## fluorite-type CoSi2 [Fm-3m], Ge substituting for Si, 12.5% Ge
DFT (PBEsol) results
cell parameter a: 5.341 Å
average nearest-neighbor distance at the 4-coordinate dopant site: 2.343 Å
atomic volume change ΔΩ/Ω_0: 1.779 %

## LuScPt2Bi2 [R3m, no. 160], Zn incorporated on the Pt sublattice (next to 4 Bi, 3 Lu and 1 Sc), 1 out of 8
r2SCAN meta-GGA results
substitutional energy: 3.4 eV